1. Ti17O32 (Imm2): r²SCAN shear modulus 63 GPa, Young's modulus 169 GPa
2. Nb4Mo10P7S14 (P321): r2SCAN+rVV10 shear modulus 24 GPa, Young's modulus 65 GPa